β-silicon carbide, point defect S_C, q = +1, spin S = 1/2 by DFT-PBEsol -> S self-force constant (same in all directions) 17.9 eV/Å²